Calculated properties

At the PET-OMat-S (machine-learned potential) level, S3 Se1 [Im-3m, cubic] (remark: doubtful: the cell and its end members may not have kept one structure) shows a mixing energy relative to Se and S in the Pm-3m structure of 10.44 meV per atom.